Calculated properties

When monoclinic Li<sub>3</sub>Ni<sub>2</sub>CoO<sub>6</sub> [C2/m, #12] is calculated with DFT-HSE06, the max. abs. magnetic moment per Ni atom (within atomic spheres) is 0.88 μ_B and the max. abs. magnetic moment per O atom (within atomic spheres) is 0.12 μ_B.